InSn2 [Pnnm] / DFT (PBEsol) / formation energy: 0.14 eV/atom
PdV [Pm-3m] / r2SCAN meta-GGA (remark: without LO-TO splitting) / highest zone-center phonon frequency: 178 cm-1
Rb2CuAgZn2Se4 [C2/m] / HISS / hole mass (harmonic mean over directions): 0.798 m_e / shear modulus (Hill average): 6.83 GPa / Young's modulus (Hill average): 18.37 GPa / highest zone-centre vibration of the computed cell: 310.6 cm⁻¹ / Poisson's ratio (Hill average): 0.346 / longitudinal speed of sound in a polycrystal: 2.462 km/s
TaMoNiPt [Pmmm] / DFT (PBEsol) / volume: 14.4 Å³/atom
KVBr6 [C2/m] / DFT (PBEsol) / lowest optical phonon at the zone centre (negative if imaginary): 19.74 cm⁻¹
LiO8 [C2] / HSE06 hybrid DFT (remark: doubtful: it relaxed to a cell whose proportions differ from the given one's by over 8%) / formation energy: 0.11 eV/atom
Mg6AgSn [P4/mmm], on the lattice of Mg6InSn / r2SCAN meta-GGA / density of states within about 0.2 eV of the Fermi level: 0.330 states/eV per atom
Zr3STe5 [P3m1] / r²SCAN+rVV10 / density of states within about 0.2 eV of the Fermi level: 0.199 states/eV per atom